Calculated properties

Task: estimate the r2SCAN-D4 on a saddle from the learned potential OrbMol-v2 result for the gas-phase reaction between SiHCl₃ and atomic Br yielding SiCl₃ and HBr by abstraction (remark: not checked against measurements; DFT didn't confirm this saddle).
Answer: transition-state electronic energy relative to the separated reactants (doublet path) -21.0 kJ/mol